DFT results

formula & symmetry & system & functional & remark & γ$_{surf}$ [J m⁻²] \\
\hline
Co2Ag & P-3m1 & (10-11) surface, 8.9 Å film & DFT (PBEsol) & - & 1.53 \\
In$_3$GaAlSb$_5$ & Imm2 & (1 0 0)-oriented surface, 4.5 Å slab & r2SCAN meta-GGA & - & 0.41 \\
Hg$_2$STe & I$\bar{4}$2d & (1 1 0)-oriented surface, 8.8 Å slab & PBEsol+D3(BJ) & doubtful: it includes the strain energy of another functional's geometry & 0.48 \\
Ni2AuSn2 & P3m1 & (11-20) surface, 4.3 Å film & DFT-LDA & doubtful: it includes the strain energy of another functional's geometry & 1.41 \\
AcHO$_2$ & P2$_1$ & (1 0 0)-oriented surface, 8.5 Å slab & MS2 & doubtful: it includes the strain energy of another functional's geometry & 0.52 \\
GaAlBi2 & I-42d & (110) surface, 4.5 Å film & MS-B86bl & doubtful: it includes the strain energy of another functional's geometry & 0.31 \\
Co$_3$Ag$_2$Al & C2/m & (1 0 0)-oriented surface, 16.2 Å slab & EAM (force field) & - & 1.48 \\
InAl2AsSb2 & Imm2 & (100) surface, 10.8 Å film & SG4 & doubtful: it includes the strain energy of another functional's geometry & 0.58 \\